DFT results

Crystal; Space group; Method; Remark; Formation energy [eV/atom]
tetragonal La3AuZn2; No. 123; rMS-RPBEl; doubtful: it includes the strain energy of another functional's geometry; -0.48